First-principles data

Formula & Symmetry & Case & Theory & Remark & E$_{form}$ [eV] \\
\hline
CdHgZn$_2$S$_4$ & P3m1 & Zn$_{Cd}^{0}$ center, 32-atom cell, from the pure elements & r²SCAN & doubtful: it includes the strain energy of another functional's geometry & -0.56 \\
ZrTi$_2$N$_3$ & I4/mmm & V$_{N}^{0}$ center (next to 5 Ti and 1 Zr), 30-atom cell, from the pure elements & GGA-PBE & - & 2.64 \\
TaSi$_3$C$_4$ & P3m1 & C$_{Si}^{0}$ center (site 1 of 3), 32-atom cell, from the pure elements & GGA-PBEsol & doubtful: it includes the strain energy of another functional's geometry & 4.10 \\
GaAl$_6$PAs$_6$ & Imm2 & V$_{Al}^{0}$ center (site 3 of 6), 28-atom cell, from the pure elements & PET-OMAD-S (machine-learned potential) & - & 3.69 \\
HfS$_2$ & - & V$_{Hf}^{0}$ center in a sheet, 36-atom cell, Hf-rich & PET-OMat-S (machine-learned potential) & - & 6.05 \\
InGa$_3$Se$_4$ & P3m1 & V$_{In}^{0}$ center, 32-atom cell, from the pure elements & PBE+D3 & doubtful: it includes the strain energy of another functional's geometry & 2.94 \\
Bi$_5$SbSeTe$_5$ & P3m1 & Sb$_{i}^{0}$ center, 36-atom cell, from the pure elements & r²SCAN+D3(BJ) & doubtful: it includes the strain energy of another functional's geometry & 2.43 \\
TiN & I4/mmm & neutral Ti vacancy, under -1% of biaxial strain in the (001) plane, 32-atom cell, N-rich & PET-OMat-S (machine-learned potential) & - & -0.40 \\
Al$_2$BAs$_3$ & P3m1 & V$_{Al}^{0}$ center (site 1 of 2), 24-atom cell, from the pure elements & r²SCAN & doubtful: it includes the strain energy of another functional's geometry & 3.25 \\
Cd2SeTe & R3m & neutral Cd vacancy (next to 1 Se and 3 Te), 32-atom cell, from the pure elements & MACE-MPA-0+D3(BJ) (machine-learned potential) & - & 1.48 \\
RuRhAl$_2$ & Pm & V$_{Al}^{0}$ center (site 6 of 6), 24-atom cell, from the pure elements & GGA-PBE & - & 4.24 \\
GaAl$_3$O$_6$ & R3 & H$_{i}^{0}$ center, 40-atom cell, from the pure elements & SevenNet-0 (machine-learned potential) & - & 1.67 \\